When adsorbed SiH₃ on Rh(211) with preadsorbed Si at 3.7 atoms/nm² (A = 1.07 nm²) is calculated with optB88-vdW//rev-vdW-DF2 (remark: the same calculation in rev-vdW-DF2 missed its lab check on clean surfaces; an adsorbed state may be short-lived; a bond is so stretched that an adsorbate may be little more than its pieces), the change in adsorption energy from the clean surface (positive if weaker) is 0.09 eV.

When adsorbed BH₂ on Ir(211) with preadsorbed F at 12.8 atoms/nm² (A = 1.09 nm²) is calculated with optB88-vdW//rev-vdW-DF2 (remark: the same calculation in rev-vdW-DF2 missed its lab check on clean surfaces; a bond is so stretched that an adsorbate may be little more than its pieces; the layer rearranges into a higher form than its reference, and a lower one may exist; an adsorbed state may be short-lived), the change in adsorption energy from the clean surface (positive if weaker) is 0.59 eV.

When HCHO* on Ru(0001) at an EtCp precoverage of 1.9 nm⁻² (A = 1.59 nm²) is calculated with RPBE//rev-vdW-DF2 (remark: the same calculation in rev-vdW-DF2 missed its lab check on clean surfaces; the clean surface's cell may differ in width), the change in adsorption energy from the clean surface (positive if weaker) is 0.34 eV.

We ran rev-vdW-DF2 on H₂ on NH-precovered Mo(110) (12.5 NH/nm²) (A = 1.12 nm²) (remark: this method missed its lab check on clean surfaces; it may split as it lands; it binds differently on the clean surface) and found that its change in adsorption energy from the clean surface (positive if weaker) is 0.30 eV.

When Al(CH3CH(CH2)CH3)3 adsorbed on Al/Ni-terminated NiAl(110) precovered with 1.2 iPr-dad per nm² (1.64 nm² cell, iPr-dad: 1,4-diisopropyl-1,4-diazabutadiene) is calculated with RPBE//rev-vdW-DF2 (remark: the same calculation in rev-vdW-DF2 missed its lab check on clean surfaces; an adsorbed state may be short-lived; it binds differently on the clean surface), the change in adsorption energy from the clean surface (positive if weaker) is 0.72 eV.

When SiH4 adsorbed on Si-terminated Mo3Si(110) precovered with 17.7 Si per nm² (1.35 nm² cell) is calculated with r²SCAN+rVV10//rev-vdW-DF2 (remark: the same calculation in rev-vdW-DF2 missed its lab check on clean surfaces; the search may have missed a lower arrangement of the layer; it binds differently on the clean surface), the change in adsorption energy from the clean surface (positive if weaker) is 1.20 eV.

We ran rev-vdW-DF2 on SiH₃N(CH₃)₂ coadsorbed with a pre-existing acetylacetonate adlayer (2.6 acac per nm²) on a Co/Si-terminated CoSi(100) slab (1.56 nm² cell, acac: acetylacetonate) (remark: this method missed its lab check on clean surfaces; it may split as it lands; an adsorbed state may be short-lived; the clean surface's cell may differ in width; it binds differently on the clean surface) and found that its change in adsorption energy from the clean surface (positive if weaker) is 1.66 eV.

When SiH₄ on the Si-terminated tetragonal WSi₂(112) surface at an initial W coverage of 18.5 atoms/nm² (A = 1.24 nm²) is calculated with optB88-vdW//rev-vdW-DF2 (remark: the same calculation in rev-vdW-DF2 missed its lab check on clean surfaces; an adsorbed state may be short-lived; it may split as it lands; the layer is metastable; it binds differently on the clean surface), the change in adsorption energy from the clean surface (positive if weaker) is -2.39 eV.